Simulation summary

hydroxylated (0001) slab of wurtzite ZnO (bridging OH: 5.6 nm⁻²), surface Zn atom (bonded to 4 O; 1.2 Å below the adsorbate-free surface's top heavy atom; one of 5 alike) beside reacted SiHMe3 (split into C3H9Si (on O) and H (on Zn)), areal coverage of 0.92 per square nanometer by r2SCAN ΔSCF on r2SCAN+rVV10 geometries (remark: its lab check passed, but had no case like this; the slab has an unscreened polarization field; other products may be lower) → Zn 2p3/2 final-state shift vs. the substrate line 0.25 eV